compound, method, remark, thermochemical onset at 0 K [eV]
gas-phase dissociative electron attachment e⁻ + MgH(tBu) → MgH⁻ + tBu, CCSD(T)//ωB97X-D3(BJ), not checked against measurements, 1.27
gas-phase ion-pair formation e⁻ + GaH(NMe2) → Ga(NMe2)⁺ + H⁻ + e⁻, PBE0-D3(BJ)//ωB97X-D3(BJ), not checked against measurements, 8.01